DFT results

| formula | symmetry | system | method | remark | result |
|---|---|---|---|---|---|
| ZrPd<sub>7</sub>As<sub>2</sub> | Fmmm | point defect Au<sub>Pd</sub> (12-fold site), 1 in 21 | r2SCAN+SOC | - | D(E) averaged from about 0.4 eV below to about 0.4 eV above E<sub>F</sub> 0.437 states/eV per atom |
| Sc<sub>2</sub>PtPd | P4/mmm | neutral point defect V<sub>Pd</sub>, 32-atom cell | r2SCAN-L | - | D(E) averaged from about 0.4 eV below to about 0.4 eV above E<sub>F</sub> 0.690 states/eV per atom |
| MnCu<sub>3</sub>Te<sub>4</sub> | P-43m | - | r2SCAN | - | D(E) averaged from about 0.4 eV below to about 0.4 eV above E<sub>F</sub> 0.588 states/eV per atom; spin polarisation near the Fermi level 16.24 %; largest atomic spin magnetic moment 3.684 μB |
| HfNi<sub>2</sub>Si<sub>2</sub> | I4/mmm | - | LDA | - | D(E) averaged from about 0.4 eV below to about 0.4 eV above E<sub>F</sub> 0.562 states/eV per atom |
| MoSi2-type Cr<sub>2</sub>Al | - | point defect Ca<sub>Cr</sub>, 1 in 18 | r2SCAN | - | D(E) averaged from about 0.4 eV below to about 0.4 eV above E<sub>F</sub> 0.731 states/eV per atom |
| Ta4GaSe4S4 | F-43m | - | HSE06 | - | D(E) averaged from about 0.4 eV below to about 0.4 eV above E<sub>F</sub> 0.483 states/eV per atom |
| TiNiSi-type LaPdSn | - | - | r2SCAN+SOC | - | D(E) averaged from about 0.4 eV below to about 0.4 eV above E<sub>F</sub> 0.657 states/eV per atom |
| Hf<sub>3</sub>TaS<sub>2</sub>Se<sub>6</sub> | P2/m | - | HSE06+D3(BJ) | - | D(E) averaged from about 0.4 eV below to about 0.4 eV above E<sub>F</sub> 0.246 states/eV per atom |
| CaYRh<sub>4</sub>Ge<sub>4</sub> | Cmmm | point defect Co<sub>Rh</sub>, 1 in 12 | BEEF-vdW | - | D(E) averaged from about 0.4 eV below to about 0.4 eV above E<sub>F</sub> 0.501 states/eV per atom |
| Nb<sub>8</sub>CN<sub>4</sub> | P4/mmm | point defect Si<sub>C</sub>, 1 in 4 | r2SCAN | - | D(E) averaged from about 0.4 eV below to about 0.4 eV above E<sub>F</sub> 0.613 states/eV per atom |
| PdTe | R-3m | - | SOGGA | - | D(E) averaged from about 0.4 eV below to about 0.4 eV above E<sub>F</sub> 0.508 states/eV per atom |
| Hf<sub>2</sub>ZrNi<sub>2</sub>Si<sub>3</sub> | C2/m | point defect Pd<sub>Ni</sub> (site 1 of 2), 1 in 12 | HSE06 | - | D(E) averaged from about 0.4 eV below to about 0.4 eV above E<sub>F</sub> 0.351 states/eV per atom |
| ZrPd14Sn | P4/mmm | neutral Pd vacancy (site 1 of 5), 32-atom cell | r2SCAN | - | D(E) averaged from about 0.4 eV below to about 0.4 eV above E<sub>F</sub> 0.937 states/eV per atom |
| Mg<sub>2</sub>AgGeTe<sub>4</sub> | I-42m | - | LDA | - | D(E) averaged from about 0.4 eV below to about 0.4 eV above E<sub>F</sub> 0.306 states/eV per atom |
| HfNb2Al2 | P4/mbm | - | r2SCAN+rVV10 | - | D(E) averaged from about 0.4 eV below to about 0.4 eV above E<sub>F</sub> 0.621 states/eV per atom |
| LaSnSe | P4/nmm | neutral point defect Se<sub>Sn</sub>, 24-atom cell | r2SCAN | - | D(E) averaged from about 0.4 eV below to about 0.4 eV above E<sub>F</sub> 0.425 states/eV per atom |
| Au3Ag5In4 | P3m1 | neutral Ag vacancy (next to 12 Ag), 48-atom cell | r2SCAN+SOC | - | D(E) averaged from about 0.4 eV below to about 0.4 eV above E<sub>F</sub> 0.295 states/eV per atom |
| NbMo<sub>3</sub>Se<sub>4</sub>Te<sub>4</sub> | P3m1 | point defect I<sub>Te</sub> (site 2 of 4), 25% I | r2SCAN+rVV10 | doubtful: the average over energy may be far from the value at the Fermi level itself, and can even change the other way | D(E) averaged from about 0.4 eV below to about 0.4 eV above E<sub>F</sub> 0.194 states/eV per atom |
| MgGa<sub>3</sub> | I4/mmm | - | LDA | - | D(E) averaged from about 0.4 eV below to about 0.4 eV above E<sub>F</sub> 0.355 states/eV per atom |
| PtAg<sub>3</sub> | Pm-3m | point defect Ga<sub>Ag</sub>, 1 in 24 | TM | - | D(E) averaged from about 0.4 eV below to about 0.4 eV above E<sub>F</sub> 0.268 states/eV per atom |
| Ti3Ta2NbRu6 | P4mm | neutral Ru vacancy (next to 2 Nb and 6 Ti), 24-atom cell | TM | - | D(E) averaged from about 0.4 eV below to about 0.4 eV above E<sub>F</sub> 0.730 states/eV per atom |
| La2Ir4AsP3 | P-4m2 | Si substituting for As, 1 in 4 | HSE06 | - | D(E) averaged from about 0.4 eV below to about 0.4 eV above E<sub>F</sub> 0.298 states/eV per atom |
| Nb<sub>6</sub>Ag<sub>3</sub>Hg | Amm2 | - | HSE06 | - | D(E) averaged from about 0.4 eV below to about 0.4 eV above E<sub>F</sub> 0.454 states/eV per atom; Nb<sub>3</sub>Ag<sub>2</sub>–Nb<sub>3</sub>Hg<sub>2</sub> mixing energy (I4/mmm endmembers as reference) -21.96 meV/atom |
| Sc8PdCu2 | C2/m | - | vdW-DF3-opt2 | - | D(E) averaged from about 0.4 eV below to about 0.4 eV above E<sub>F</sub> 1.024 states/eV per atom |
| Ni<sub>6</sub>BSi<sub>2</sub> | P31m | neutral point defect V<sub>Ni</sub> (12-fold site), 27-atom cell | MS-B86bl | - | D(E) averaged from about 0.4 eV below to about 0.4 eV above E<sub>F</sub> 0.462 states/eV per atom |
| MgZn2-type UNi<sub>2</sub> | - | - | PBEsol | doubtful | D(E) averaged from about 0.4 eV below to about 0.4 eV above E<sub>F</sub> 1.780 states/eV per atom |
| LaCoC | P4<sub>2</sub>/mmc | - | HSE06 | doubtful: the k-mesh, or the interpolation on it, may be too coarse | D(E) averaged from about 0.4 eV below to about 0.4 eV above E<sub>F</sub> 0.398 states/eV per atom |
| VNiGa | P6<sub>3</sub>/mmc | - | r2SCAN+rVV10 | - | D(E) averaged from about 0.4 eV below to about 0.4 eV above E<sub>F</sub> 0.985 states/eV per atom |
| PdZn<sub>8</sub> | I4/mmm | point defect Ag<sub>Zn</sub> (next to 2 Pd and 10 Zn), 1 in 24 | HSE06 | - | D(E) averaged from about 0.4 eV below to about 0.4 eV above E<sub>F</sub> 0.197 states/eV per atom |
| HfZr5TiN7 | Cm | - | PBEsol | - | D(E) averaged from about 0.4 eV below to about 0.4 eV above E<sub>F</sub> 0.339 states/eV per atom |
| Ni<sub>6</sub>In<sub>2</sub>SnSb | P-6m2 | - | PBEsol | - | D(E) averaged from about 0.4 eV below to about 0.4 eV above E<sub>F</sub> 0.636 states/eV per atom |
| BaPt<sub>4</sub>Si<sub>4</sub> | I4/m | point defect La<sub>Ba</sub>, 1 in 4 | r2SCAN | - | D(E) averaged from about 0.4 eV below to about 0.4 eV above E<sub>F</sub> 0.295 states/eV per atom |